RuAsSe (P2$_{1}$) by LDA -> computed band gap 0.8 eV
Cs$_{2}$AuH$_{5}$(100) surface (I4mm), 9.3-Å-thick slab by HSE06 -> computed band gap 2.4 eV
Hg$_{3}$Zn$_{2}$Te$_{5}$(100) surface (Imm2), 4.5-Å-thick slab by HSE06 -> computed band gap 2.4 eV
Rh$_{5}$In$_{6}$(001) surface (Immm), 6.8-Å-thick slab by HSEsol -> computed band gap 0.0 eV
Pt$_{2}$Au$_{3}$(10$\bar{1}$1) surface (R$\bar{3}$m), 9.8-Å-thick slab by HSE06 -> computed band gap 0.0 eV
ScNiSn(100) surface (Pnma), 9.9-Å-thick slab by GAM -> computed band gap 0.0 eV
MnGe4Se5 (I4) by r2SCAN -> computed band gap 0.4 eV
Zr$_{4}$TiZn$_{5}$ (P4/mmm) by vdW-DF-cx -> computed band gap 0.0 eV